Computed values

HSE06 on r2SCAN geometries predicts that a Zn atom (bonded to 4 O; 2.47 Å from the defect) at interstitial H (charge -1; as a hydroxyl; nearest metals Zn at 2.5 Å, Zn at 2.6 Å, Zn at 2.6 Å, Zn at 2.6 Å and In at 2.7 Å) in amorphous In-Ga-Zn oxide (In:Ga:Zn = 1:1:2) (remark: such values missed their lab check; a learned potential made the glass; it may ionize in a larger cell; metals trap two of the electrons, and in HSE06 such forms are almost never as stable as charge +1; includes a lasting rearrangement of the glass; the sign means little, as η is near 1) has a ⁶⁷Zn NMR quadrupolar coupling parameter C_Q of 24.4 MHz.

HSE06 on r2SCAN geometries gives a Zn atom (bonded to 4 O at 1.93 to 2.14 Å) in amorphous gallium-zinc oxide (1:2 Ga:Zn) (defect-free, melt-quenched sample 3) (remark: such values missed their lab check; a learned potential made the glass) a ⁶⁷Zn NMR quadrupolar coupling parameter C_Q of 18.9 MHz.

HSE06 on r2SCAN geometries predicts that a Zn atom (bonded to 4 O; to 3 O without the defect; 3.94 Å from the defect) at two interstitial H from a split H2 (charge 0; as one H on metal and a hydroxyl; the metals nearest to either H are Zn at 1.7 Å, Zn at 1.7 Å, Zn at 2.3 Å, Zn at 2.4 Å and Zn at 2.6 Å) in amorphous indium-zinc oxide (1:5 In:Zn) (remark: such values missed their lab check; a learned potential made the glass) has a ⁶⁷Zn NMR quadrupolar coupling parameter C_Q of 32.1 MHz.

r²SCAN predicts that a Zn atom (bonded to 4 O; 2.66 Å from the defect) at an O vacancy holding two H (charge 0; as two H on metals; the missing O was bonded to 1 In and 3 Zn; nearest metals Zn at 1.9 Å, Zn at 2.0 Å, In at 2.1 Å, Zn at 2.7 Å and Zn at 2.9 Å) in amorphous indium-zinc oxide (1:2 In:Zn) (remark: such values missed their lab check; a learned potential made the glass; the sign means little, as η is near 1) has a ⁶⁷Zn NMR quadrupolar coupling parameter C_Q of -32.9 MHz and an electric field gradient asymmetry parameter of 0.98.

r²SCAN gives a Zn atom (bonded to 4 O at 1.92 to 2.05 Å) (the higher in coupling of 2 such) in amorphous oxide with a metal composition of In:Ga:Zn = 1:3:6 (defect-free, melt-quenched sample 7) (remark: such values missed their lab check; a learned potential made the glass) a ⁶⁷Zn NMR quadrupolar coupling parameter C_Q of 27.5 MHz and an electric field gradient asymmetry parameter of 0.45.

LAK on r2SCAN geometries gives a Zn atom (bonded to 5 O; 3.04 Å from the defect) at interstitial H (charge -1; as H on metal; nearest metals Zn at 1.7 Å, Zn at 1.7 Å, Zn at 2.6 Å, Zn at 2.7 Å and Zn at 3.0 Å) in amorphous oxide with a metal composition of In:Ga:Zn = 2:1:3 (remark: such values missed their lab check; a learned potential made the glass; usually not the lowest form at this charge; includes a lasting rearrangement of the glass) a ⁶⁷Zn NMR quadrupolar coupling parameter C_Q of -10.8 MHz.

r²SCAN predicts that a Zn atom (bonded to 4 O; to 5 O without the defect; 3.90 Å from the defect) at interstitial H (charge -1; as a hydroxyl; nearest metals Zn at 2.3 Å, Zn at 2.4 Å, Zn at 2.5 Å, Ga at 2.5 Å and Zn at 2.7 Å) in amorphous Ga-Zn oxide (Ga:Zn = 1:5) (remark: such values missed their lab check; a learned potential made the glass; metals trap two of the electrons, and in HSE06 such forms are almost never as stable as charge +1; includes a lasting rearrangement of the glass) has a ⁶⁷Zn NMR quadrupolar coupling parameter C_Q of -17.4 MHz and an electric field gradient asymmetry parameter of 0.49.

r²SCAN gives a Zn atom (bonded to 5 O; to 4 O without the defect; 3.92 Å from the defect) at an O vacancy with one H 2.0 Å away (charge -1; as H on metal; the missing O was bonded to 2 Ga and 2 Zn; the metals nearest to the vacant site are Ga at 1.5 Å, Zn at 1.6 Å, Ga at 2.0 Å, Zn at 2.7 Å and Zn at 2.8 Å) in amorphous Ga-Zn oxide (Ga:Zn = 2:1) (remark: such values missed their lab check; a learned potential made the glass; metals trap two of the electrons) a ⁶⁷Zn NMR quadrupolar coupling parameter C_Q of 25.2 MHz and an electric field gradient asymmetry parameter of 0.35.

LAK on r2SCAN geometries predicts that a Zn atom (neighbours O at 1.91, 2.07, 2.21 and 2.24 Å; H at 1.68 Å; nearest metal Zn at 2.64 Å; 1.68 Å from the defect) at interstitial H (charge -1; as H on metal; nearest metals Zn at 1.7 Å, Zn at 1.7 Å, Ga at 2.6 Å, Ga at 3.0 Å and Zn at 3.4 Å) in amorphous Ga-Zn oxide (Ga:Zn = 1:1) (remark: such values missed their lab check; a learned potential made the glass; the structure isn't a minimum in HSE06; usually not the lowest form at this charge; the sign means little, as η is near 1) has a ⁶⁷Zn NMR quadrupolar coupling parameter C_Q of -18.0 MHz and an electric field gradient asymmetry parameter of 0.96.

r²SCAN predicts that a Zn atom (bonded to 5 O; to 4 O without the defect; 2.67 Å from the defect) at interstitial H (charge -1; as a hydroxyl; nearest metals Zn at 2.5 Å, Zn at 2.6 Å, Zn at 2.7 Å, Zn at 2.7 Å and Zn at 2.8 Å) in amorphous indium-zinc oxide (1:3 In:Zn) (remark: such values missed their lab check; a learned potential made the glass; it may ionize in a larger cell; metals trap two of the electrons, and in HSE06 such forms are almost never as stable as charge +1; includes a lasting rearrangement of the glass) has a ⁶⁷Zn NMR quadrupolar coupling parameter C_Q of -32.3 MHz and an electric field gradient asymmetry parameter of 0.83.

LAK on r2SCAN geometries predicts that a Zn atom (bonded to 4 O; 2.15 Å from the defect) at an O vacancy (charge +2; the missing O was bonded to 2 In and 2 Zn; nearest metals Zn at 2.1 Å, In at 2.2 Å, In at 2.3 Å, Zn at 2.5 Å and Ga at 2.7 Å) in amorphous InGaZnO4 cooled from the melt at 3 K/ps (remark: such values missed their lab check; a learned potential made the glass; includes a lasting rearrangement of the glass) has a ⁶⁷Zn NMR quadrupolar coupling parameter C_Q of 20.0 MHz.

r²SCAN gives a Zn atom (bonded to 4 O; 3.75 Å from the defect) at an O vacancy with one H 3.2 Å away (charge -1; as H on metal; the missing O was bonded to 1 In, 1 Ga and 1 Zn; the metals nearest to the vacant site are In at 1.7 Å, In at 2.0 Å, In at 2.3 Å, Zn at 2.3 Å and Zn at 3.7 Å) in amorphous oxide with a metal composition of In:Ga:Zn = 5:1:6 (remark: such values missed their lab check; a learned potential made the glass; the structure isn't a minimum in HSE06; metals trap two of the electrons, and in HSE06 such forms are almost never as stable as charge +1) a ⁶⁷Zn NMR quadrupolar coupling parameter C_Q of -14.7 MHz and an electric field gradient asymmetry parameter of 0.45.

HSE06 on r2SCAN geometries predicts that a Zn atom (bonded to 4 O; 2.41 Å from the defect) at interstitial H (charge +1; as a hydroxyl; nearest metals Ga at 2.2 Å, Zn at 2.4 Å, Ga at 2.7 Å, In at 2.8 Å and In at 2.9 Å) in amorphous oxide with a metal composition of In:Ga:Zn = 1:4:1 (remark: such values missed their lab check; a learned potential made the glass) has a ⁶⁷Zn NMR quadrupolar coupling parameter C_Q of -20.4 MHz.

LAK on r2SCAN geometries gives a Zn atom (bonded to 4 O; 2.08 Å from the defect) at an O vacancy (charge 0; the missing O was bonded to 2 In and 2 Zn; nearest metals In at 1.7 Å, In at 2.0 Å, Zn at 2.1 Å, Zn at 2.5 Å and In at 3.6 Å) in amorphous In-Zn oxide (In:Zn = 1:1) (remark: such values missed their lab check; a learned potential made the glass) a ⁶⁷Zn NMR quadrupolar coupling parameter C_Q of 26.4 MHz.

HSE06 on r2SCAN geometries predicts that a Zn atom (bonded to 5 O at 1.95 to 2.49 Å) in amorphous gallium-zinc oxide (5:1 Ga:Zn) (defect-free, melt-quenched sample 8) (remark: such values missed their lab check; a learned potential made the glass; the sign means little, as η is near 1) has a ⁶⁷Zn NMR quadrupolar coupling parameter C_Q of 17.7 MHz.